Computed values

At the rev-vdW-DF2//r²SCAN+rVV10 level, the reaction O-H* + Hf(NEtMe)4 → O-Hf(NEtMe)3* + HNEtMe (Hf(NEtMe)4 = tetrakis(ethylmethylamido)hafnium) on disordered RuO2/Ru(0001) with 3.8 OH nm⁻², a stand-in for ruthenium's native oxide (simulation cell cross-section 1.57 nm²) (remark: r2SCAN+rVV10 missed its lab check on barriers; a lower path may exist; a lower, reacted state exists; a structure isn't fully relaxed; includes a change of the surface's moments; includes a rearrangement of the surface; its electronic state is in doubt; one patch of a glass that a learned potential made) shows a barrier height measured from the adsorbed state of -0.18 eV.
According to transition-state theory on r²SCAN+rVV10, the reaction [C4H10O3P]H* + Hf(NMe2)4 → [C4H10O3P]Hf(NMe2)3* + HNMe2 (Hf(NMe2)4 = tetrakis(dimethylamido)hafnium) at a full inhibitor layer of butylphosphonic acid (bound by BuPO3H2 + OH* → PC4H10O3* + H2O; 4.5 per nm²), less one molecule per cell, on hydroxylated m-ZrO2(-111) with 4.5 bridging OH/nm² (1.33 nm² periodic slab, gas held at 10 Pa) (remark: not checked against measurements; a chelated product may be lower; the reference layer relaxed to a lower form; the top may be a constrained point on the way into the layer; with estimated vibrations) has a common logarithm of the rate coefficient for the reverse process (per second) at 250 °C of 0.7.
According to transition-state theory on rev-vdW-DF2//r²SCAN+rVV10, bis(ethylcyclopentadienyl)ruthenium adsorbed on a full inhibitor layer of aniline (bound by aniline + OH* → C6H6N* + H2O; 4.6 per nm²), less one molecule per cell, on HfO2(-111) (monoclinic, hydroxylated, terminal OH 2.3/nm², bridging OH 2.3/nm²) (simulation cell cross-section 1.31 nm²) (remark: not checked against measurements; with estimated vibrations) has an Arrhenius E_des for intact molecular desorption at 250 °C of 0.60 eV, a log10(k_des/s⁻¹) for molecular desorption at 150 °C of 11.1 and a log10(k_des/s⁻¹) for molecular desorption at 250 °C of 12.5.
At the r²SCAN+rVV10 level, the reaction AlHMe2 → AlHMe* + Me* (AlHMe2 = hydridodimethylaluminium) at a full inhibitor layer of butanethiol (bound by BuSH → C4H9S* + ½ H2; 6.1 per nm²) on bare (111) face of copper (simulation cell cross-section 1.48 nm²) (remark: not checked against measurements; the inhibitors move aside, over an unknown barrier) shows a reaction energy before product desorption, relative to the separated reactants of 0.72 eV.
According to transition-state theory on ωB97M-V//r²SCAN+rVV10, the reaction O-H* + Ru(dmbd)(CO)3 → O-Ru(CO)3(dmbd·H)* (Ru(dmbd)(CO)3 = tricarbonyl(2,3-dimethylbutadiene)ruthenium) on OH-functionalized 4H-SiC(0001) with one group on each top-layer Si atom (0.98 nm² periodic slab, gas held at 10 Pa) (remark: r2SCAN+rVV10 missed its lab check on sticking probabilities; on the hexagonally stacked one of this polytype's two terraces; with estimated vibrations) has a log10 of the forward rate constant from the adsorbed state (s⁻¹) at 250 °C of -9.3.
At the r²SCAN+rVV10 level, the reaction O-H* + MoO2Cl2 → O-MoO2Cl* + HCl at a full inhibitor layer of pyridine (bound by pyridine → C5H4N* + H*; 2.0 per nm²) on amorphous MoO3 with an OH density of 4.1 nm⁻², as a model of native Mo oxide (simulation cell cross-section 1.46 nm²) (remark: not checked against measurements; one patch of a glass that a learned potential made) shows a reaction energy before product desorption, relative to the separated reactants of -0.79 eV.
According to rev-vdW-DF2//r²SCAN+rVV10, the reaction AlHMe2 → C2H6Al* + H* (by C-H scission, on the surface's metal atoms; AlHMe2 = hydridodimethylaluminium) at a full inhibitor layer of butanethiol (bound by BuSH → C4H9S* + ½ H2; 5.6 per nm²) on pristine (100) surface of TiN (simulation cell cross-section 1.78 nm²) (remark: not checked against measurements; an unconfirmed saddle; its electronic state is in doubt; other bonds change too; the inhibitors move aside, over an unknown barrier; the reference layer relaxed to a lower form) has a barrier height measured from the adsorbed state of 2.23 eV.
At the ωB97M-V//r²SCAN+rVV10 level, the reaction [C8H17O3P]H* + MoO2Cl2 → [C8H17O3P]MoO2Cl* + HCl at a full inhibitor layer of octylphosphonic acid (bound by OctPO3H2 + NH2* → PC8H18O3* + NH3; 4.3 per nm²), less one molecule per cell, on amorphous Si3N4 with 4.3 NH2 and 4.3 NH per 100 Å² of surface (simulation cell cross-section 1.16 nm²) (remark: not checked against measurements; an unconfirmed saddle; its edge-sharing tetrahedra may be unusually reactive; one patch of a glass that a learned potential made; the reference layer relaxed to a lower form; the slab has a lower form) shows a TS energy relative to separated reactants of -0.10 eV and a barrier height measured from the adsorbed state of 0.49 eV.
At the r²SCAN+rVV10 level, the reaction HfCl4 → HfCl3* + Cl* at a full inhibitor layer of aniline (bound by aniline → C6H6N* + ½ H2; 4.0 per nm²) on Ru(0001), with a quarter layer of O in hcp hollows (2×2) (1.76 nm² cell) (remark: not checked against measurements; an inhibitor lifts off the surface, over an unknown barrier; includes a rearrangement of the surface; the inhibitors move aside, over an unknown barrier; the top may be a constrained point on the way into the layer) shows a TS energy relative to separated reactants of 0.38 eV and a change in transition-state energy on inhibition, inhibited minus uninhibited, most favourable site on each surface of 2.69 eV.
According to transition-state theory on rev-vdW-DF2//r²SCAN+rVV10, the reaction HfCl4 → HfCl3* + Cl* at a full inhibitor layer of butanethiol (bound by BuSH → C4H9S* + ½ H2; 5.7 per nm²), less one molecule per cell, on bare (111) face of iridium (1.59 nm² periodic slab, gas held at 10 Pa) (remark: not checked against measurements; the product can fall back, so it assumes a further step that takes 1 s; with estimated vibrations) has a log10(r_net / s⁻¹) per site at 150 °C, competing reactions neglected of -10.7, a log10(r_net / s⁻¹) per site at 250 °C, competing reactions neglected of -11.1 and a log10(r_net / s⁻¹) per site at 350 °C, competing reactions neglected of -11.3.
According to r²SCAN+rVV10, tetrakis(ethylmethylamido)hafnium adsorbed on bare TaN(100) (cubic, distorted) (simulation cell cross-section 1.54 nm²) (remark: a structure isn't fully relaxed; the ideal slab's distortion is peculiar to this cell) has a Δμ per cell on adsorption (positive for positive end outward) of 0.81 e Å, a Δφ on adsorption of -1.01 eV, a ΔE_ZPE of adsorption of 0.13 eV and a harmonic ΔS of adsorption at 250 °C and 1 bar of -312 J/(mol K).
At the rev-vdW-DF2//r²SCAN+rVV10 level, the reaction O-H* + HfCl4 → O-HfCl3* + HCl at a full inhibitor layer of aniline (bound by aniline + OH* → C6H6N* + H2O; 3.3 per nm²), less one molecule per cell, on hydroxylated hexagonal La2O3(0001), with 10.0 OH per nm² (1.20 nm² cell) (remark: not checked against measurements; from a constrained structure, not a true saddle; the slab has a lower form; the surface has many forms, and lower ones may exist; the true top may be higher) shows a TS energy relative to separated reactants of -0.89 eV, a barrier height measured from the adsorbed state of 0.59 eV and a change in transition-state energy on inhibition, inhibited minus uninhibited, most favourable site on each surface of 1.20 eV.